Calculated properties

* a shorted capacitor of tetragonal (P4mm) PbTiO3 (001) on SrO-ended SrRuO3(001) and under Au(001), 17 cation planes thick, ending in TiO2, cubic perovskite SrRuO3 and fcc Au strained to fit the film, abrupt single-domain model, polarized away from the top interface, reached by spontaneous reversal from the opposite polarity: r2SCAN+rVV10 (remark: not checked against measurements; the top electrode is strained by up to 5.7%; carriers spilled into the film in r2SCAN+rVV10, so barriers and fields reflect a pinned band edge, not the interface) polarization perpendicular to the film for the geometry of its central layers, taken at zero electric field 63.5 μC/cm2
* shorted Hf0.5Zr0.5O2-based FeCAP (Pca21 phase, (111) orientation) with Rh(111) electrodes, 6 cation planes thick, ordered alloy, fcc Rh strained to fit the film, abrupt single-domain model, polarization counted from cubic fluorite, with 1/2 O removed for each outermost cation at its top interface, polarized away from the top interface: r2SCAN+rVV10 (remark: not checked against measurements) polarisation perpendicular to the film for its central atomic structure at E = 0, relative to Fm-3m fluorite 35.5 μC/cm2, displacement field D in the middle of the film 36.7 μC/cm2, mid-film strain along the film normal, referenced to bulk with identical in-plane lattice constants -0.1 %, mean cation–anion relative polar displacement along the plane normal in the bulk 0.17 Å